Simulation summary

We ran r2SCAN on Bi on a lattice site next to H at an interstitial site in germanium-I (at the measured lattice, charge 0) (remark: such values missed their lab check; one k-point can split like atoms by about 0.3 eV) and found that its ΔEB(Ge 2p) relative to the perfect crystal (initial state, mean of 3 atoms 6.1 Å from the defect centre) is -0.13 eV.